Computed values

[r²SCAN+rVV10] trigonal B4O3N2 [P31m] (remark: no self-trapped carrier was found): hole self-trapping energy = 0.00 eV
[r2SCAN meta-GGA] NaAgAl2(CO3)2(OH)4 [C2/m]: hole self-trapping energy = 0.95 eV, depth of the self-trapped hole's level = 2.21 eV
[r2SCAN meta-GGA] cubic barium aluminum niobate (Ba2AlNbO6) [Fm-3m]: hole self-trapping energy = 0.30 eV, depth of the self-trapped hole's level = 1.19 eV
[r2SCAN meta-GGA] Na4Al3Ge3O12(NO2) [Cc]: hole self-trapping energy = 1.56 eV, depth of the self-trapped hole's level = 3.20 eV
[r²SCAN+rVV10] tetragonal CsRb5Mg5Br2Cl14 [I4mm]: hole self-trapping energy = 0.26 eV, depth of the self-trapped hole's level = 1.37 eV
[r2SCAN meta-GGA] orthorhombic thallium(I) selenate (Tl2SeO4) [Pnma]: hole self-trapping energy = 0.89 eV, depth of the self-trapped hole's level = 2.07 eV
[r2SCAN meta-GGA] tetragonal Zn(NH2)2 [I-42d]: hole self-trapping energy = 0.68 eV, depth of the self-trapped hole's level = 1.40 eV
[r2SCAN meta-GGA] monoclinic AgGaOS [P21/c] (remark: no self-trapped carrier was found): hole self-trapping energy = 0.00 eV
[r2SCAN meta-GGA] monoclinic bismuth orthoborate (BiBO3) [Cc]: hole self-trapping energy = 0.47 eV, depth of the self-trapped hole's level = 1.36 eV
[r2SCAN meta-GGA] scheelite lithium yttrium fluoride: hole self-trapping energy = 1.79 eV, depth of the self-trapped hole's level = 4.25 eV
[r2SCAN meta-GGA] tetragonal cuprous aluminum chloride (CuAlCl4) [P-42c]: hole self-trapping energy = 0.25 eV, depth of the self-trapped hole's level = 0.67 eV
[r²SCAN+rVV10] Li7MgSi8O7N9 [P1]: hole self-trapping energy = 1.08 eV, depth of the self-trapped hole's level = 2.14 eV